DFT results

We ran HSE06 on lutetium tantalate (space group P2/c, #13) (uniaxially strained by +2.4% along [010]) and found that its d_max from Lu to its first coordination shell is 3.104 Å and its mean lateral strain ε_lat is -0.478 %.